DFT results

| formula | space group | case | functional | remark | specific surface energy [J/m2] |
|---|---|---|---|---|---|
| HfInAgS3 | Cmcm, No. 63 | (110)-oriented surface, d_slab = 10.5 Å | BLYP | doubtful: it includes the strain energy of another functional's geometry | 0.28 |
| Al3Rh | P6_3/mmc, No. 194 | (0001)-oriented surface, d_slab = 7.7 Å | BLYP | doubtful: it includes the strain energy of another functional's geometry | 0.83 |
| GaZnSr | Imm2, No. 44 | (100)-oriented surface, d_slab = 9.2 Å | PBEsol | - | 0.92 |
| Rh3Si | I4/mcm, No. 140 | (101)-oriented surface, d_slab = 6.5 Å | r²SCAN+SOC | - | 2.07 |
| RuTaLiSi | F-43m, No. 216 | (110)-oriented surface, d_slab = 19.1 Å | r2SCAN | - | 2.30 |
| SnCoRuMn | F-43m, No. 216 | (110)-oriented surface, d_slab = 4.3 Å | r2SCAN | doubtful | 1.73 |
| Ti2ZnO | Cmcm | (001) surface, 10.3 Å film | LDA | doubtful: it includes the strain energy of another functional's geometry | 1.73 |
| Cu2SrSe2 | P-3m1, No. 164 | (11-20)-oriented surface, d_slab = 8.2 Å | PBEsol | - | 0.45 |
| ordered In0.25Ga0.5Al0.25P | P3m1, No. 156 | (11-20)-oriented surface, d_slab = 5.9 Å | PET-OMat-S+D3(BJ) (machine-learned potential) | - | 0.91 |
| XA-type CoFe2Si | - | (110)-oriented surface, d_slab = 7.8 Å | HISS | doubtful: it includes the strain energy of another functional's geometry | 1.08 |
| CuRh | I4_1/amd, No. 141 | (101)-oriented surface, d_slab = 9.9 Å | SevenNet-l3i5 (machine-learned potential) | - | 1.63 |
| Nb2W2Mo3 | C2/m | (001) surface, 7.0 Å film | PET-MAD-S 1.6 (machine-learned potential) | - | 3.49 |
| Fe2CoPt2Ni | P4mm | (110) surface, 3.7 Å film | PET-OMat-S (machine-learned potential) | - | 2.13 |
| ordered In0.2Al0.8As0.8Sb0.2 | R3m, No. 160 | (11-20)-oriented surface, d_slab = 8.3 Å | HISS | doubtful: it includes the strain energy of another functional's geometry | 0.72 |
| SnNb2Ti | F-43m, No. 216 | (110)-oriented surface, d_slab = 9.3 Å | vdW-DF3-opt2 | doubtful: it includes the strain energy of another functional's geometry | 1.88 |
| Pb4Mg3Se7 | C2/m, No. 12 | (100)-oriented surface, d_slab = 8.3 Å | vdW-DF2 | doubtful: it includes the strain energy of another functional's geometry | 0.35 |
| TaNiO4 | I4_1md, No. 109 | (110)-oriented surface, d_slab = 9.3 Å | N12-SX | doubtful: it includes the strain energy of another functional's geometry | 0.98 |
| MnAg3F7 | Cm, No. 8 | (010)-oriented surface, d_slab = 10.6 Å | PET-OMat-S (machine-learned potential) | - | 0.29 |
| TcUC2 | Pnma, No. 62 | (001)-oriented surface, d_slab = 5.5 Å | PBEsol | - | 3.04 |
| Hf2Ta2C3 | C2/m | (001) surface, 15.9 Å film | rev-vdW-DF2 | doubtful: it includes the strain energy of another functional's geometry | 2.83 |
| IST (In3SbTe2) | Immm, No. 71 | (100)-oriented surface, d_slab = 4.3 Å | PBEsol | - | 0.37 |
| Zn4Rh2Mg3 | C2/m, No. 12 | (100)-oriented surface, d_slab = 4.2 Å | BLYP | doubtful: it includes the strain energy of another functional's geometry | 1.16 |
| 3C-IrSrO3 | - | (001)-oriented surface, d_slab = 11.0 Å | HSE06 | doubtful: it includes the strain energy of another functional's geometry | 1.14 |
| Mo2WTa3 | Cmmm, No. 65 | (100)-oriented surface, d_slab = 4.6 Å | r²SCAN+SOC | - | 2.85 |